Simulation summary

r2SCAN on r2SCAN+rVV10 geometries predicts that a C atom (bonded to H, 2 C and Ru; one of 4 alike) of intact adsorbed Ru(EtCp)2 on bare monoclinic HfO2(001) (coverage 0.95 per nm²) (remark: the surface is metastable, as it has a lower form; partly dissociated, with a bond stretched by over 18%; a bond of the surface opens) has a ground-state Bader charge of C of -0.04 e, an atoms-in-molecules (AIM) charge on C with the core vacancy present and its charge counted of -1.19 e, a change in adsorbate Bader electron population from the ground state to the core-hole state (overestimates electron transfer) of 0.23 and a highest minus lowest initial-state C 1s core-level shift (CLS) among like atoms of 0.19 eV.

PBEsol on HSE06 geometries gives the Cd_{Ga}–V_{N} center in wurtzite GaN (P6₃mc, no. 186) (charge +1, spin 1/2, about Cs symmetry, nucleus: Ga with 4 N at 1.89 to 1.96 Å, 3.18 Å from the atom with the most spin) (remark: this charge is never the stable one) a Voronoi atomic spin population ρ of 0.002 electrons.